First-principles data

compound; case; functional; remark; result
Si(100)-(2×1):H with one H per dimer atom; reaction Si-H* + Ru(C6H6)(chd) → Si-Ru(chd)(C6H6·H)* (Ru(C6H6)(chd) = (benzene)(1,3-cyclohexadiene)ruthenium), 1.18 nm² cell, gas at 10 Pa; transition-state theory on r2SCAN+rVV10; "this method missed its lab check on sticking probabilities; a higher saddle may lie on the way; a lower path may exist; an unconfirmed saddle"; "Arrhenius activation energy of the reaction from the adsorbed state (250 °C) 0.87 eV; log10 of the prefactor of the reaction from the adsorbed state in s⁻¹ (250 °C) 12.7; log10 of the rate constant of the reaction from the adsorbed state in s⁻¹ (250 °C) 4.4; log10 of the reverse rate constant in s⁻¹ (250 °C) 6.7; log10 of the forward rate per site in s⁻¹, ignoring the reverse reaction (250 °C) -4.2"
methylated amorphous SiO2 (a model of SiOCH), with 2.8 Si-CH3 and 1.4 OH per nm²; "reaction C-H* + RuO4 → C-(RuO4·H)* at a full inhibitor layer of (dimethylamino)trimethylsilane (bound by SiMe3(NMe2) + H* → SiC3H9* + C2H7N; 0.7 per nm²), 1.45 nm² cell, gas at 10 Pa"; transition-state theory on HSE06-D3(BJ)//r2SCAN+rVV10; "not checked against measurements; one patch of a glass that a learned potential made; the slab may have a lower form; with estimated vibrations"; "Arrhenius activation energy of the reaction from the adsorbed state (250 °C) 1.25 eV; log10 of the rate constant of the reaction from the adsorbed state in s⁻¹ (250 °C) -0.3; log10 of the reverse rate constant in s⁻¹ (250 °C) -8.1; log10 of the forward rate per site in s⁻¹, ignoring the reverse reaction (250 °C) -5.9"
bare TiN(100); "reaction BuCHCH2 → C6H11* + H* (by C-H scission, on the surface's metal atoms; BuCHCH2 = 1-hexene), 1.16 nm² cell, gas at 10 Pa"; transition-state theory on r2SCAN+rVV10; "this method missed its lab check on sticking probabilities; crowded by its periodic images"; "Arrhenius activation energy of the reaction from the adsorbed state (250 °C) 1.14 eV; log10 of the prefactor of the reaction from the adsorbed state in s⁻¹ (250 °C) 12.7; log10 of the rate constant of the reaction from the adsorbed state in s⁻¹ (250 °C) 1.7"
amorphous Si₃N₄ with 4.3 NH₂ and 4.3 NH per 100 Å² of surface; reaction N-H* + Ru(acac)3 → N-Ru(acac)2* + Hacac (Ru(acac)3 = tris(acetylacetonato)ruthenium), 2.33 nm² cell, gas at 10 Pa; transition-state theory on rev-vdW-DF2//r2SCAN+rVV10; "this method missed its lab check on sticking probabilities; its edge-sharing tetrahedra may be unusually reactive; one patch of a glass that a learned potential made; the slab has a lower form"; "Arrhenius activation energy of the reaction from the adsorbed state (250 °C) 1.58 eV; log10 of the rate constant of the reaction from the adsorbed state in s⁻¹ (250 °C) -2.6; log10 of the reverse rate constant in s⁻¹ (250 °C) 7.8; log10 of the reaction probability per collision (250 °C) -14.4"
a-HfO₂ with a surface OH coverage of 6.7 per nm²; reaction O-H* + HfCp(OMe)3 → O-Hf(C5H5)(OMe)2* + MeOH (HfCp(OMe)3 = (cyclopentadienyl)trimethoxohafnium), 1.19 nm² cell, gas at 10 Pa; transition-state theory on HSE06-D3(BJ)//r2SCAN+rVV10; "r2SCAN+rVV10 missed its lab check on sticking probabilities; one patch of a glass that a learned potential made"; "Arrhenius activation energy of the reaction from the adsorbed state (250 °C) 0.77 eV; log10 of the rate constant of the reaction from the adsorbed state in s⁻¹ (250 °C) 6.3; log10 of the reaction probability per collision (250 °C) 0.0"
hydroxylated m-ZrO₂(-111) surface (4.5 bridging OH/nm²); "reaction O-H* + Ru(tmm)(CO)3 → O-Ru(CO)3(tmm·H)* (Ru(tmm)(CO)3 = tricarbonyl(trimethylenemethane)ruthenium) at a full inhibitor layer of butanal (bound by butanal + H* → C4H9O*; 3.0 per nm²), less one molecule per cell,, 1.33 nm² cell, gas at 10 Pa"; transition-state theory on ωB97M-V//r2SCAN+rVV10; "not checked against measurements; from a constrained structure, not a true saddle; the true top may be higher; with estimated vibrations"; "Arrhenius activation energy of the reaction from the adsorbed state (250 °C) 1.38 eV; log10 of the rate constant of the reaction from the adsorbed state in s⁻¹ (250 °C) 0.7; log10 of the reverse rate constant in s⁻¹ (250 °C) 4.1; log10 of the forward rate per site in s⁻¹, ignoring the reverse reaction (250 °C) -3.6"
disordered RuO₂ on Ru(0001) with an OH density of 3.8 nm⁻² (ruthenium native-oxide model); "reaction O-H* + HfCl4 → O-HfCl3* + HCl at a full inhibitor layer of acetylacetone (enol) (bound by Hacac + OH* → C5H7O2* + H2O; 2.5 per nm²), less one molecule per cell,, 1.57 nm² cell, gas at 10 Pa"; transition-state theory on rev-vdW-DF2//r2SCAN+rVV10; "not checked against measurements; an unconfirmed saddle; its electronic state is in doubt; one patch of a glass that a learned potential made; with estimated vibrations"; "Arrhenius activation energy of the reaction from the adsorbed state (250 °C) 0.13 eV; log10 of the rate constant of the reaction from the adsorbed state in s⁻¹ (250 °C) 11.9; log10 of the reaction probability per collision (250 °C) 0.0"
bare Cu(111); "reaction Ru(EtCp)2 → C14H17Ru* + H* (by C-H scission; Ru(EtCp)2 = bis(ethylcyclopentadienyl)ruthenium) at a full inhibitor layer of butylamine (bound by BuNH2 → C4H10N* + ½ H2; 6.1 per nm²), less one molecule per cell,, 1.48 nm² cell, gas at 10 Pa"; transition-state theory on rev-vdW-DF2//r2SCAN+rVV10; "not checked against measurements; an unconfirmed saddle; with estimated vibrations"; "Arrhenius activation energy of the reaction from the adsorbed state (250 °C) 2.25 eV; log10 of the rate constant of the reaction from the adsorbed state in s⁻¹ (250 °C) -7.8; log10 of the reverse rate constant in s⁻¹ (250 °C) 10.0; log10 of the reaction probability per collision (250 °C) -20.7"
pristine W(110); "reaction Ru(tmm)(CO)3 → C7H5O3Ru* + H* (by C-H scission; Ru(tmm)(CO)3 = tricarbonyl(trimethylenemethane)ruthenium) at a full inhibitor layer of acetylacetone (enol) (bound by Hacac → C5H7O2* + ½ H2; 2.7 per nm²), less one molecule per cell,, 1.48 nm² cell, gas at 10 Pa"; transition-state theory on optB88-vdW//r2SCAN+rVV10; "not checked against measurements; with estimated vibrations"; "Arrhenius activation energy of the reaction from the adsorbed state (250 °C) 0.45 eV; log10 of the rate constant of the reaction from the adsorbed state in s⁻¹ (250 °C) 8.8; log10 of the reverse rate constant in s⁻¹ (250 °C) 8.0; log10 of the reaction probability per collision (250 °C) 0.0"
pristine Ru(0001); "reaction SiMe2(NMe2)2 → C6H17N2Si* + H* (by C-H scission; SiMe2(NMe2)2 = bis(dimethylamino)dimethylsilane), 1.01 nm² cell, gas at 10 Pa"; transition-state theory on rev-vdW-DF2//r2SCAN+rVV10; this method missed its lab check on sticking probabilities; "Arrhenius activation energy of the reaction from the adsorbed state (250 °C) 0.14 eV; log10 of the rate constant of the reaction from the adsorbed state in s⁻¹ (250 °C) 10.9; log10 of the reverse rate constant in s⁻¹ (250 °C) 5.0; log10 of the reaction probability per collision (250 °C) 0.0"
amorphous Al2O3 with 7.2 OH per nm²; "reaction C2H3O2* + H2O → AcOH + OH* at a full inhibitor layer of acetic acid (bound by AcOH + OH* → C2H3O2* + H2O; 5.4 per nm²), 1.11 nm² cell, gas at 10 Pa"; transition-state theory on HSE06-D3(BJ)//r2SCAN+rVV10; "r2SCAN+rVV10 missed its lab check on layers' densities and losses; a higher saddle may lie on the way; one patch of a glass that a learned potential made; the slab has a lower form; the top comes before the co-reactant splits; with estimated vibrations"; "Arrhenius activation energy of the reaction from the adsorbed state (250 °C) 1.38 eV; log10 of the rate constant of the reaction from the adsorbed state in s⁻¹ (250 °C) -0.2; log10 of the reverse rate constant in s⁻¹ (250 °C) 12.7; log10 of the reaction probability per collision (250 °C) -9.8"
Cu2O(100) with 5.6 bridging OH per nm² (a model of copper's native oxide); "reaction Ru(EtCp)2 → C14H17Ru* + H* (by C-H scission, and then H2O leaves to the gas, taking the surface's OH with it; Ru(EtCp)2 = bis(ethylcyclopentadienyl)ruthenium), 1.43 nm² cell, gas at 10 Pa"; transition-state theory on optB88-vdW//r2SCAN+rVV10; r2SCAN+rVV10 missed its lab check on sticking probabilities; "Arrhenius activation energy of the reaction from the adsorbed state (250 °C) 1.52 eV; log10 of the rate constant of the reaction from the adsorbed state in s⁻¹ (250 °C) -1.2; log10 of the reverse rate constant in s⁻¹ (250 °C) 0.9; log10 of the reaction probability per collision (250 °C) -8.6"
clean C54-TiSi₂(001); reaction H2 → H* + H*, 1.57 nm² cell, gas at 10 Pa; transition-state theory on r2SCAN+rVV10; "this method missed its lab check on barriers; the slab has a lower form"; "Arrhenius activation energy of the reaction from the adsorbed state (250 °C) 0.27 eV; log10 of the prefactor of the reaction from the adsorbed state in s⁻¹ (250 °C) 12.5; log10 of the rate constant of the reaction from the adsorbed state in s⁻¹ (250 °C) 9.8; log10 of the reverse rate constant in s⁻¹ (250 °C) 9.1; log10 of the reaction probability per collision (250 °C) -1.7"
a-Ta₂O₅ with a surface OH coverage of 4.7 per nm²; "reaction O-H* + Ru(tmm)(CO)3 → O-Ru(CO)3(tmm·H)* (Ru(tmm)(CO)3 = tricarbonyl(trimethylenemethane)ruthenium) at a full inhibitor layer of acetic acid (bound by AcOH + OH* → C2H3O2* + H2O; 3.9 per nm²), less one molecule per cell,, 1.27 nm² cell, gas at 10 Pa"; transition-state theory on HSE06-D3(BJ)//r2SCAN+rVV10; "not checked against measurements; one patch of a glass that a learned potential made; the slab has a lower form; with estimated vibrations"; "Arrhenius activation energy of the reaction from the adsorbed state (250 °C) 1.01 eV; log10 of the rate constant of the reaction from the adsorbed state in s⁻¹ (250 °C) 2.9; log10 of the reverse rate constant in s⁻¹ (250 °C) 7.8; log10 of the forward rate per site in s⁻¹, ignoring the reverse reaction (250 °C) 0.5"
a-WO₃ with 4.1 OH/nm² (W native oxide model); reaction OH* + H2 → H* + H2O, 1.46 nm² cell, gas at 10 Pa; transition-state theory on optB88-vdW//r2SCAN+rVV10; "r2SCAN+rVV10 missed its lab check on barriers; an upper limit; from a constrained structure, not a true saddle; one patch of a glass that a learned potential made; with estimated vibrations"; "Arrhenius activation energy of the reaction from the adsorbed state (250 °C) 1.69 eV; log10 of the rate constant of the reaction from the adsorbed state in s⁻¹ (250 °C) -4.0; log10 of the reaction probability per collision (250 °C) -17.1"
amorphous InGaZnO4 with 6.9 OH per nm²; "reaction [C4H9S]* + Ru(tmm)(CO)3 → [C4H9S]Ru(tmm)(CO)2* + CO (Ru(tmm)(CO)3 = tricarbonyl(trimethylenemethane)ruthenium) at a full inhibitor layer of butanethiol (bound by BuSH + OH* → C4H9S* + H2O; 5.2 per nm²), less one molecule per cell,, 1.16 nm² cell, gas at 10 Pa"; transition-state theory on r2SCAN+rVV10; "not checked against measurements; an unconfirmed saddle; one patch of a glass that a learned potential made; the slab has a lower form; with estimated vibrations"; "Arrhenius activation energy of the reaction from the adsorbed state (250 °C) 2.13 eV; log10 of the prefactor of the reaction from the adsorbed state in s⁻¹ (250 °C) 12.9; log10 of the rate constant of the reaction from the adsorbed state in s⁻¹ (250 °C) -7.7; log10 of the reverse rate constant in s⁻¹ (250 °C) 9.2; log10 of the reaction probability per collision (250 °C) -21.6"
pristine Pt(111); "reaction Ru(tmm)(CO)3 → C7H5O3Ru* + H* (by C-H scission; Ru(tmm)(CO)3 = tricarbonyl(trimethylenemethane)ruthenium) at a full inhibitor layer of ethanol (bound by EtOH → C2H5O* + ½ H2; 4.2 per nm²), less one molecule per cell,, 1.67 nm² cell, gas at 10 Pa"; transition-state theory on r2SCAN+rVV10; "not checked against measurements; with estimated vibrations"; "Arrhenius activation energy of the reaction from the adsorbed state (250 °C) 1.03 eV; log10 of the prefactor of the reaction from the adsorbed state in s⁻¹ (250 °C) 11.8; log10 of the rate constant of the reaction from the adsorbed state in s⁻¹ (250 °C) 1.8; log10 of the reverse rate constant in s⁻¹ (250 °C) 7.1; log10 of the reaction probability per collision (250 °C) -9.3"
a-TiO₂ with a surface OH coverage of 4.1 per nm²; reaction O-H* + HfCpCl3 → O-Hf(C5H5)Cl2* + HCl (HfCpCl3 = trichloro(cyclopentadienyl)hafnium), 1.46 nm² cell, gas at 10 Pa; transition-state theory on r2SCAN+rVV10; "this method missed its lab check on sticking probabilities; one patch of a glass that a learned potential made; with estimated vibrations"; "Arrhenius activation energy of the reaction from the adsorbed state (250 °C) 0.53 eV; log10 of the prefactor of the reaction from the adsorbed state in s⁻¹ (250 °C) 13.0; log10 of the rate constant of the reaction from the adsorbed state in s⁻¹ (250 °C) 8.0; log10 of the reverse rate constant in s⁻¹ (250 °C) 11.4; log10 of the reaction probability per collision (250 °C) 0.0"
bare Mo(110); reaction Al(iBu)3 → Al(iBu)2* + iBu* (Al(iBu)3 = triisobutylaluminium), 1.54 nm² cell, gas at 10 Pa; transition-state theory on rev-vdW-DF2//r2SCAN+rVV10; this method missed its lab check on sticking probabilities; "Arrhenius activation energy of the reaction from the adsorbed state (250 °C) 0.05 eV; log10 of the rate constant of the reaction from the adsorbed state in s⁻¹ (250 °C) 12.7; log10 of the reverse rate constant in s⁻¹ (250 °C) 5.2; log10 of the reaction probability per collision (250 °C) 0.0"
bare TiC(100); "reaction BuSH → SBu* + H* (by S-H scission; BuSH = butanethiol), 1.21 nm² cell, gas at 10 Pa"; transition-state theory on r2SCAN+rVV10; this method missed its lab check on sticking probabilities; "Arrhenius activation energy of the reaction from the adsorbed state (250 °C) 0.21 eV; log10 of the prefactor of the reaction from the adsorbed state in s⁻¹ (250 °C) 12.6; log10 of the rate constant of the reaction from the adsorbed state in s⁻¹ (250 °C) 10.6; log10 of the reverse rate constant in s⁻¹ (250 °C) 4.1; log10 of the forward rate per site in s⁻¹, ignoring the reverse reaction (250 °C) 4.4"